Computed values

PBEsol gives Ga substituting for B (site 3 of 3) in GdB4 in P4/mbm (1 in 32) a lattice constant a of 7.171 Å, a lattice constant c of 4.047 Å, a mean distance from the doped site to its 5 nearest neighbours of 2.050 Å and a change in volume per atom of 3.178 %.
r2SCAN gives the neutral V_Sr defect in SrCaMnO4 in I4mm (28-atom supercell) a net spin moment of the cell of 0.025 μB and a largest spin moment on one atom of 2.477 μB.
HSE06 gives rhombohedral BiAlO3 in R3c a theoretical widest gap near the Fermi level of 4.224 eV and a theoretical gap between filled and empty levels of 4.224 eV.
PBEsol gives KAg3Cl5F in Amm2 (remark: doubtful: the cell and its end members may not have kept one structure) an energy of mixing from KAg3Cl6 and KAg3F6 in the Cmmm structure of 10.55 meV/atom.
MACE-MPA-0 (machine-learned potential) predicts that the Ti2NbSn(010) surface in Cmcm (slab thickness = 9.6 Å) has a surface energy of 1.5 J/m2.
r2SCAN predicts that YCu2AlGa in Fmm2 has a density of states within about 0.4 eV of the Fermi level of 0.448 states/eV per atom and an energy of mixing from YCu2Ga2 and YCu2Al2 in the I4/mmm structure of -2.178 meV/atom.
r2SCAN predicts that the Fe_Ni defect in NiZnGa in P42/mmc (x_Fe = 25%) has a density of states within about 0.4 eV of the Fermi level of 0.395 states/eV per atom.
MACE-MPA-0 (machine-learned potential) predicts that TiCo6Si6 in P6/mmm has a bulk modulus of 196 GPa.
HSEsol predicts that Y4InSe3 in I4/mmm has a volume of 25 Å³/atom.
r²SCAN+SOC gives the neutral V_Se defect (site 2 of 6) in a sheet of PdZrWSe6 (27-atom supercell) a density of states within about 0.4 eV of the Fermi level of 0.207 states/eV per atom.
DD-RSH-CAM predicts that As substituting for O in Li6CoO4 in P42/nmc (1 in 16) has a theoretical gap between filled and empty levels of 2.437 eV, a net spin moment of the cell of 13 μB and a largest spin moment on one atom of 2.732 μB.
HISS+SOC gives the MgTaPt2(110) surface in P4/mmm (slab thickness = 6.1 Å) (remark: doubtful) a density of states within about 0.2 eV of the Fermi level of 0.370 states/eV per atom.